DFT results

| Formula | Symmetry | System | Method | Result |
|---|---|---|---|---|
| wurtzite aluminum nitride | P6₃mc | Hf–vacancy defect pair (HfAl–VN), charge +1, spin 1/2, about Cs symmetry, nucleus: N with 4 Al at 1.87 to 1.90 Å, 3.61 Å from the atom with the most spin, mean of 2 alike | PBEsol on HSE06 geometries | ¹⁴N Fermi contact hyperfine constant 15.5 MHz; ¹⁴N anisotropic hyperfine constant b (A∥ = a + 2b) 2.84 MHz; quadrupolar coupling constant C_Q for nitrogen-14 -0.14 MHz; ∫(ρ↑ − ρ↓) dV over the atom's Voronoi cell 0.061 electrons |
| h-BN | P63/mmc | Al on B's site next to B on N's site, at the measured lattice, charge +3, spin 1/2, about Cs symmetry, nucleus: N with 3 B at 1.43 to 1.49 Å, 3.17 Å from the atom with the most spin, mean of 2 alike | HSE06 | ¹⁴N Fermi contact hyperfine constant 1.34 MHz; ¹⁴N anisotropic hyperfine constant b (A∥ = a + 2b) 1.39 MHz; quadrupolar coupling constant C_Q for nitrogen-14 0.91 MHz; asymmetry parameter η 0.61; ∫(ρ↑ − ρ↓) dV over the atom's Voronoi cell 0.024 electrons; spin-up minus spin-down s occupation in the atom's PAW sphere 0.001 electrons |
| wurtzite gallium nitride | P6₃mc | Fe–Mg defect pair (FeGa–MgGa), charge -1, spin 5/2, about Cs symmetry, nucleus: N with 2 Ga at 1.91 Å, 1 Fe at 1.92 Å and 1 Mg at 2.04 Å, 1.92 Å from the atom with the most spin | PBEsol on HSE06 geometries | ¹⁴N Fermi contact hyperfine constant 4.46 MHz; ¹⁴N anisotropic hyperfine constant b (A∥ = a + 2b) 0.76 MHz; quadrupolar coupling constant C_Q for nitrogen-14 -1.35 MHz; ∫(ρ↑ − ρ↓) dV over the atom's Voronoi cell 0.260 electrons |